| Crystal | Case | Functional | Highest occupied level of the slab relative to the vacuum level before the reaction [eV] | Position of the initial slab's lowest empty electronic state relative to E_vac [eV] | Change in the supercell dipole moment along the outward surface normal from the pre-reaction surface to the TS [e Å] |
|---|---|---|---|---|---|
| α-cristobalite SiO2(101) with 4.9 single silanols per nm² | reaction O-Ti(OEt)3* + H → O-Ti(OEt)2* + EtOH (ligand's removal by a hydrogen atom; following O-H* + Ti(OEt)4 → O-Ti(OEt)3* + EtOH; the grafted Ti is bonded to one O of the surface), 1.63 nm² cell | r2SCAN+rVV10 | -6.82 | -2.28 | -0.08 |